Formula  Case  Method  Remark  Electric quadrupole interaction constant eQV_zz/h of O-17 [MHz]  ∫(ρ↑ − ρ↓) dV over the atom's Voronoi cell [electrons]
monoclinic hafnium(IV) oxide  arsenic on the oxygen site (As$_{O}$), charge 0, spin 1/2, on the O site with 3 Hf at a mean 2.08 Å, about C1 symmetry, nucleus: O with 4 Hf at 2.16 to 2.24 Å, 2.79 Å from the atom with the most spin  r2SCAN on HSE06 geometries  this charge is never the stable one  -0.52  0.078